First-principles data

When SiMe4 adsorbed on fluorinated bixbyite Y2O3(111), with 3.1 bridging F per nm² (adsorbed as the whole molecule, 0.52 per square nanometre) is calculated with r2SCAN+rVV10, the shortest adsorbate–surface C–Y distance is 3.05 Å.